DFT results

[HISS] near-interface V_As in a pseudomorphic Al0.25Ga0.75As/GaAs(001) heterostructure, 5.0 Å into the Al0.25Ga0.75As from interface 1, at a site bonded to 1 Al + 3 Ga (remark: one site in one model; a metastable level in HSE06; the same calculation in HSE06 missed its lab check): Fermi level position above the GaAs VBM where the stable charge state changes between +3 and +2 = 0.21 eV
[r²SCAN] Ga vacancy near the GaAs(110)/HfO2 interface, 5.0 Å into the GaAs from interface 2, the lower (110) face of GaAs against HfO2, at a site bonded to 4 As (remark: one site in one model; the defect moves or rebonds away from this site; the same calculation in HSE06 missed its lab check): Fermi level position above the GaAs VBM where the stable charge state changes between +1 and -2 = 0.20 eV
[TASK] As dangling bond (backed by two Ga and one As) with added OH near the interface of Al2O3 on As-terminated GaAs(001), 1.2 Å into the GaAs from interface 2, the lower As-terminated (001) face of GaAs against Al2O3 (remark: one site in one model; one charge is only metastable; a lower structure may be missing; the passivant also bonds to other atoms; the passivant doesn't stay bonded at the defect; the defect moves or rebonds away from this site; a nearby site is lower; a lower state of another sort isn't counted; its depth differs with its charge; the same calculation in HSE06 missed its lab check): Fermi level position above the GaAs VBM where the stable charge state changes between -1 and -2 = -1.54 eV
[HSE] a P vacancy near the interface of pseudomorphic In0.5Ga0.5P on GaAs(001), 3.5 Å into the In0.5Ga0.5P from interface 1, at a site bonded to 2 Ga + 2 In (remark: one site in one model; one charge is only metastable; includes a wider rearrangement of the stack; not converged with the cell's size; this method missed its lab check): Fermi level position above the GaAs VBM where the stable charge state changes between -1 and -3 = 1.35 eV, CTL (-1/-3) depth below the GaAs CBM = -0.10 eV, Fermi level position above the In0.5Ga0.5P VBM where the stable charge state changes between -1 and -3 = 1.70 eV, CTL (-1/-3) depth below the In0.5Ga0.5P CBM = 0.06 eV, Fermi level position above the GaAs VBM where the stable charge state changes between -2 and -3 = 1.32 eV, CTL (-2/-3) depth below the GaAs CBM = -0.08 eV